DFT results

Task: estimate the r2SCAN on HSE06 geometries result for Ta on Hf's site next to interstitial N in monoclinic HfO2 (space group P21/c) (charge -3, spin 1/2, about C1 symmetry).
Answer: net spin on all the Hf atoms 0.12 electrons, net spin on all the N atoms 0.03 electrons, net spin on all the O atoms 0.22 electrons and net spin on all the Ta atoms 0.62 electrons

Q: What does DD-PBE0 on HSE06 geometries give for the W_Hf–Vac_Zr pair in ordered Hf0.5Zr0.5O2 (space group No. 7) (polar orthorhombic, layer-by-layer Hf/Zr ordering on (001), defect charge -3, total spin 1/2, defect point group ≈ C1)?
A: The net spin on all the Hf atoms is 0.01 electrons, the net spin on all the O atoms is 0.20 electrons, the net spin on all the W atoms is 0.76 electrons and the net spin on all the Zr atoms is 0.03 electrons.

Task: estimate the PBEsol on HSE06 geometries result for the Hf_La–Y_La pair in hexagonal lanthanum oxide (space group No. 164) (0 charge state, S = 1/2, symmetry close to C1).
Answer: net spin on all the Hf atoms 0.00 electrons, net spin on all the La atoms 0.52 electrons, net spin on all the O atoms 0.42 electrons and net spin on all the Y atoms 0.06 electrons